Calculated properties

HSE06 run on Cu3Au-type SnPd3, Cr on the Sn site, 1 in 8 (remark: doubtful: it includes the strain energy of another functional's geometry) finished: substitution energy E_sub = 1.72 eV
r2SCAN+D3(BJ)-ATM run on PtZnLa2O6 in C2/m, Al on the Zn site, 1 in 4 finished: substitution energy E_sub = -2.84 eV
r2SCAN run on FeNb2 in I4/mcm, Co on the Fe site, 1 in 8 finished: substitution energy E_sub = -0.67 eV
r2SCAN run on SnAlZn2Ba in I4mm, Ga on the Al site, 1 in 5 finished: substitution energy E_sub = -0.30 eV
MACE-MPA-0 (machine-learned potential) run on hexagonal titanium diboride, Ru on the Ti site, 1 in 8 finished: substitution energy E_sub = 3.10 eV
r2SCAN run on YAgS2 in P3m1, Zn substituting for Ag, 1 in 9 finished: substitution energy E_sub = 0.74 eV
LDA run on SnSi2Ge3 in P-4m2, Bi on the Ge site (site 2 of 4), 1 in 12 finished: substitution energy E_sub = 1.32 eV
HSE06 run on Bi4RhLa2 in P-4m2, Pb on the Bi site (site 2 of 3), 1 in 16 finished: substitution energy E_sub = 0.42 eV